Crystal & Space group & Functional & Result \\
\hline
TlPmSiS$_{4}$ & P2$_{1}$/m & r2SCAN+rVV10 & average Bader charge of Tl 0.70 e; average Bader charge of Pm 1.98 e; average Bader charge of Si 2.70 e; average Bader charge of S -1.35 e \\
Hf$_{3}$NiRh$_{2}$Ga$_{2}$Al & Amm2 & r²SCAN & average Bader charge of Hf 1.64 e; average Bader charge of Ni -1.59 e; average Bader charge of Rh -2.03 e; average Bader charge of Ga -0.27 e; average Bader charge of Al 1.28 e \\
Fe$_{3}$Co & I4/mmm & r²SCAN & average Bader charge of Fe 0.09 e; average Bader charge of Co -0.26 e \\
La$_{3}$PdZn$_{2}$ & P4/mmm & r²SCAN & average Bader charge of La 1.22 e; average Bader charge of Pd -1.47 e; average Bader charge of Zn -1.10 e \\
Sc$_{5}$Sb & P$\bar{6}$2m & r²SCAN & average Bader charge of Sc 0.46 e; average Bader charge of Sb -2.28 e \\
CuNb2S4 & P3m1 & r2SCAN+rVV10 & average Bader charge of Cu 0.54 e; average Bader charge of Nb 1.61 e; average Bader charge of S -0.94 e \\
OsCl4 & Cmmm & r2SCAN+rVV10 & average Bader charge of Os 1.48 e; average Bader charge of Cl -0.37 e \\
Li2TeO3 & C2/c & r2SCAN+rVV10 & average Bader charge of Li 0.90 e; average Bader charge of Te 2.28 e; average Bader charge of O -1.36 e \\
TiMnGa$_{4}$ & P4/mmm & r²SCAN & average Bader charge of Ti 1.19 e; average Bader charge of Mn -0.05 e; average Bader charge of Ga -0.28 e \\
CaMg30NiO32 & P4/mmm & r2SCAN+U & average Bader charge of Ca 1.47 e; average Bader charge of Mg 1.74 e; average Bader charge of Ni 1.25 e; average Bader charge of O -1.72 e \\
BaAgIn$_{3}$ & I4mm & r²SCAN & average Bader charge of Ba 1.26 e; average Bader charge of Ag -0.66 e; average Bader charge of In -0.20 e \\
GaSbTe$_{2}$ & R$\bar{3}$m & r2SCAN+rVV10 & average Bader charge of Ga 0.42 e; average Bader charge of Sb 0.54 e; average Bader charge of Te -0.48 e \\